Computed values

Compound; System; Method; H-Cl distance (forming bond) [Å]; H-Cl Mayer bond order (forming bond)
transition state for the gas-phase protolysis reaction Nb(CH₃)₃Cl₂ + HI → Nb(CH₃)₃ClI + HCl; singlet path; ωB97X-D3(BJ); 1.59; 0.39